{"formula": "Ru2Al3", "sg": "I4/mmm", "case": "Ru-Al divacancy", "xc": "r²SCAN", "remark": "not checked against measurements; a lower path may exist; uses lower magnetic states in which it wasn't relaxed; the path runs obliquely to this direction", "pressure derivative of the migration enthalpy, ∂H_m/∂p, for hops along c [Å³]": 4.3, "attempt frequency ν* along the c axis (Vineyard) [THz]": 0.54}